DFT results

## amorphous HfO2 with 6.7 OH/nm², HfCl4 adsorbed on a full inhibitor layer of 1,3-dimethylimidazol-2-ylidene (bound by IMe + H* → C5H9N2*; 0.8 per nm²), A = 1.19 nm² per cell
ωB97M-V//r2SCAN+rVV10 results
remark: not checked against measurements; one patch of a glass that a learned potential made
adsorption energy of the intact molecule, negative when bound: -3.44 eV

## pristine TiN(100), reaction [C8H17S]* + Ru(tmm)(CO)3 → [C8H17S]Ru(tmm)(CO)2* + CO (Ru(tmm)(CO)3 = tricarbonyl(trimethylenemethane)ruthenium) at a full inhibitor layer of 1-octanethiol (bound by OctSH → C8H17S* + ½ H2; 5.6 per nm²), less one molecule per cell,, A = 1.78 nm², P = 10 Pa
transition-state theory on r2SCAN+rVV10 results
remark: not checked against measurements; from a constrained structure, not a true saddle; its electronic state is in doubt; the reference layer relaxed to a lower form; with estimated vibrations
activation energy for reaction out of the adsorbed state from the Arrhenius equation at 250 °C: 3.22 eV
log₁₀ of the Arrhenius prefactor for the surface reaction starting from the adsorbed state, in s⁻¹, at 250 °C: 11.3
log10 of the rate constant from the adsorbed state in s⁻¹ at 250 °C: -19.7

## amorphous SiO2 with 4.1 OH/nm², reaction O-H* + Mo(MeCp)(CO)2(NO) → O-Mo(CO)2(NO)* + MeCpH (Mo(MeCp)(CO)2(NO) = dicarbonyl(methylcyclopentadienyl)(nitrosyl)molybdenum) at a full inhibitor layer of bis(dimethylamino)dimethylsilane (bound by SiMe2(NMe2)2 + H* → SiC4H12N* + C2H7N; 2.1 per nm²), A = 1.45 nm², P = 10 Pa
transition-state theory on HSE06-D3(BJ)//r2SCAN+rVV10 results
remark: not checked against measurements; one patch of a glass that a learned potential made; the slab has a lower form; with estimated vibrations
EA (Arrhenius) for volatile product desorption at 250 °C: 0.48 eV
lg(k_des/s⁻¹) for gaseous product desorption, T = 250 °C: 13.0

## bare Ru(10-10), reaction MoOCl4 → MoOCl3* + Cl*, 0.92 nm² cell, gas at 10 Pa
transition-state theory on r2SCAN+rVV10 results
remark: this method missed its lab check on sticking probabilities; other bonds change too; r2SCAN+rVV10's magnetism here may be an artefact
log10 of the backward rate constant (s⁻¹) at 250 °C: 2.1
log10 of the fraction of impinging molecules that react at 250 °C: 0.0

## amorphous Si3N4 film surface with NH2 and NH site densities of 4.3 and 4.3 nm⁻², respectively, reaction [C8H17O3P]H* + Ru(EtCp)2 → [C8H17O3P]Ru(EtCp)* + EtCpH (Ru(EtCp)2 = bis(ethylcyclopentadienyl)ruthenium) at a full inhibitor layer of octylphosphonic acid (bound by OctPO3H2 + NH2* → PC8H18O3* + NH3; 4.3 per nm²), A = 1.16 nm², P = 10 Pa
transition-state theory on r2SCAN+rVV10 results
remark: not checked against measurements; from a constrained structure, not a true saddle; its edge-sharing tetrahedra may be unusually reactive; one patch of a glass that a learned potential made; the final products' energy is unknown; the slab has a lower form; with estimated vibrations
log10 of net reaction events per site per second at 150 °C, disregarding competing reactions: -84.3
log10 of net reaction events per site per second at 250 °C, disregarding competing reactions: -68.4
log10 of net reaction events per site per second at 350 °C, disregarding competing reactions: -57.7

## bare W(110), reaction [C4H9S]* + WF6 → F* + [C4H9S]WF5* at a full inhibitor layer of butanethiol (bound by BuSH → C4H9S* + ½ H2; 6.1 per nm²), 1.48 nm² cell, gas at 10 Pa
transition-state theory on r2SCAN+rVV10 results
remark: not checked against measurements; a higher saddle may lie on the way; an inhibitor lifts off the surface, over an unknown barrier; from a constrained structure, not a true saddle; includes a rearrangement of the surface; the top may be a constrained point on the way into the layer; with estimated vibrations
log10 of the backward rate constant (s⁻¹) at 400 °C: 6.5

## disordered RuO2 layer on Ru(0001), with 3.8 OH per nm² (a model of ruthenium's native oxide), bis(ethylcyclopentadienyl)ruthenium adsorbed on a full inhibitor layer of acetic acid (bound by AcOH + OH* → C2H3O2* + H2O; 3.8 per nm²), less one molecule per cell,, 1.57 nm² cell, gas at 10 Pa
transition-state theory on optB88-vdW//r2SCAN+rVV10 results
remark: not checked against measurements; a better pose may have been missed; its electronic state is in doubt; one patch of a glass that a learned potential made; the reference layer relaxed to a lower form; with estimated vibrations
log10 of the fractional coverage of physisorbed or chemisorbed intact molecules in equilibrium with the gas at 250 °C, not counting reactions: -4.4

## Ru(chd)(CO)3-dosed a-Ta2O5, 4.7 OH/nm², i.e. Ru(chd)(CO)3 → Ru(chd)(CO)2* + CO, reaction Ru(chd)(CO)2* + H2 → Ru(chd)(CO)2(H2) (which leaves the surface), A = 1.27 nm² per cell
rev-vdW-DF2//r2SCAN+rVV10 results
remark: not checked against measurements; one patch of a glass that a learned potential made; the precursor's own reaction is doubtful; the saddle may be that of another motion; the slab has a lower form
activation barrier relative to the adsorbed state: 0.55 eV
transition-state energy referenced to the reactants at infinite separation: 0.47 eV

## clean Mo(110) surface, (cyclopentadienyl)indium adsorbed on a full inhibitor layer of aniline (bound by aniline → C6H6N* + ½ H2; 2.6 per nm²), A = 1.54 nm² per cell
r2SCAN+rVV10 results
minimum interatomic distance between C of the adsorbed molecule and H of the inhibitor layer: 2.74 Å
elevation of the precursor's In above the highest non-hydrogen atom of the undisturbed layer: 5.1 Å
q_Bader of the adsorbed molecule: 0.02 e

## distorted bare cubic TaN(100) surface, reaction Hf(NMe2)4 → Hf(NMe2)3* + NMe2* (Hf(NMe2)4 = tetrakis(dimethylamido)hafnium), A = 1.54 nm², P = 10 Pa
transition-state theory on r2SCAN+rVV10 results
remark: this method missed its lab check on sticking probabilities; a structure isn't fully relaxed; includes a rearrangement of the surface; the ideal slab's distortion is peculiar to this cell; the product can fall back, so it assumes a further step that takes 1 s; with estimated vibrations
log10 of net reaction events per site per second at 150 °C, disregarding competing reactions: -0.9
log10 of net reaction events per site per second at 250 °C, disregarding competing reactions: -1.2
log10 of net reaction events per site per second at 350 °C, disregarding competing reactions: -1.3
log10 of net reaction events per site per second at 450 °C, disregarding competing reactions: -1.4

## bare Cu(111), (cyclopentadienyl)trimethoxohafnium adsorbed on a full inhibitor layer of butanethiol (bound by BuSH → C4H9S* + ½ H2; 6.1 per nm²), 1.48 nm² cell
r2SCAN+rVV10 results
remark: not checked against measurements
adsorption energy of the intact molecule, negative when bound: -0.42 eV

## hydroxylated hexagonal La2O3(0001) (10.0 OH/nm²), MoCl5 adsorbed, A = 1.20 nm² per cell
r2SCAN+rVV10 results
remark: not checked against measurements; includes a rearrangement of the surface; the slab has a lower form; the surface has many forms, and lower ones may exist
adsorption energy of the intact molecule, negative when bound: -4.52 eV

## amorphous WO3 with 4.1 OH per nm² (a model of tungsten's native oxide), carrying the product of O-H* + Ru(acac)2(CO)2 → O-Ru(acac)(CO)2* + Hacac, H2 adsorbed, A = 1.46 nm², P = 10 Pa
transition-state theory on HSE06-D3(BJ)//r2SCAN+rVV10 results
remark: not checked against measurements; one patch of a glass that a learned potential made; the precursor's own reaction is doubtful
log10 of the fractional coverage of physisorbed or chemisorbed intact molecules in equilibrium with the gas at 250 °C, not counting reactions: -7.3

## amorphous TiO2 with 4.1 OH per nm², carrying the product of O-H* + Mo(MeCp)(CO)2(NO) → O-Mo(CO)2(NO)* + MeCpH, reaction Mo(CO)2(NO)* + H2 → Mo(CO)(NO)(H2)* + CO, A = 1.46 nm², P = 10 Pa
transition-state theory on rev-vdW-DF2//r2SCAN+rVV10 results
remark: not checked against measurements; one patch of a glass that a learned potential made; with estimated vibrations
log10 of net reaction events per site per second at 150 °C, disregarding competing reactions: -20.0
log10 of net reaction events per site per second at 250 °C, disregarding competing reactions: -15.7
log10 of net reaction events per site per second at 350 °C, disregarding competing reactions: -12.8
log10 of net reaction events per site per second at 450 °C, disregarding competing reactions: -10.7